First-principles data

1. rutile SnO2(110), initially bare, after 3.1 H per nm² were adsorbed, 1.29 nm² supercell: r2SCAN+rVV10 (remark: a rebuilt layer, which a real surface needn't reach; electrons probably enter the slab's conduction band, so it's sensitive to the cell and method; sensitive to the slab's thickness) vacuum-level shift ΔE_vac from the unmodified surface, with the slab-interior potential as reference -1.79 eV
2. initially bare Si(111), with adatoms and rest atoms (2×2), after adsorbing 10.4 Cl per nm², 1.53 nm² cell: r2SCAN+rVV10 (remark: a rebuilt layer, which a real surface needn't reach; this method missed its lab check on level shifts) vacuum-level shift ΔE_vac from the unmodified surface, with the slab-interior potential as reference 0.97 eV
3. MgO(111) surface after fluorination (13.1 F in bridging sites per nm²) and adsorption of 4.4 HF per nm², 0.92 nm² supercell: rev-vdW-DF2//r2SCAN+rVV10 (remark: a rebuilt layer, which a real surface needn't reach) vacuum-level shift ΔE_vac from the unmodified surface, with the slab-interior potential as reference -0.90 eV
4. restructured bare (010) surface of β-Ga2O3 following adsorption of 7.3 molecules of HBr per square nanometer, 1.37 nm² supercell: HSE06//r2SCAN+rVV10 (remark: a rebuilt layer, which a real surface needn't reach) vacuum-level shift ΔE_vac from the unmodified surface, with the slab-interior potential as reference -0.01 eV
5. GaN(0001), with NH2 on three in four of the top Ga atoms and NH3 on the rest, after replacing 8.6 NH2 per nm² by Br, 1.05 nm² cell: RPBE//r2SCAN+rVV10 (remark: a rebuilt layer, which a real surface needn't reach; the polar slab has an unscreened field) vacuum-level shift ΔE_vac from the unmodified surface, with the slab-interior potential as reference 2.54 eV
6. initially bare tetragonal SrTiO3(001), TiO2-ended, after replacing 5.0 O per nm² by 2 Cl each, 1.21 nm² cell: HSE06//r2SCAN+rVV10 (remark: a rebuilt layer, which a real surface needn't reach) vacuum-level shift ΔE_vac from the unmodified surface, with the slab-interior potential as reference 0.92 eV
7. initially bare In0.5Ga0.5As(110), after adsorbing 8.2 Cl per nm², 1.46 nm² cell: rev-vdW-DF2//r2SCAN+rVV10 (remark: a rebuilt layer, which a real surface needn't reach; r2SCAN+rVV10 missed its lab check on level shifts; the alloy is an ordered stand-in) vacuum-level shift ΔE_vac from the unmodified surface, with the slab-interior potential as reference 1.20 eV
8. diamond(111), with one H on each top C atom, after adsorbing 1.1 HCl per nm², 0.88 nm² supercell: r2SCAN+rVV10 (remark: a rebuilt layer, which a real surface needn't reach; this method missed its lab check on level shifts) vacuum-level shift ΔE_vac from the unmodified surface, with the slab-interior potential as reference 0.37 eV
9. I/Ge(100), coverage 4.7 I nm⁻², adsorbed on the clean p(2×2) buckled-dimer reconstruction, 1.28 nm² supercell: HSE06//r2SCAN+rVV10 (remark: r2SCAN+rVV10 missed its lab check on level shifts) vacuum-level shift ΔE_vac from the unmodified surface, with the slab-interior potential as reference 0.71 eV
10. AlN(10-10), with one OH on each top Al and one H on each top N, after replacing 1.1 OH per nm² by Br, 0.93 nm² cell: HSE06//r2SCAN+rVV10 (remark: the starting surface has a lower form) vacuum-level shift ΔE_vac from the unmodified surface, with the slab-interior potential as reference 0.37 eV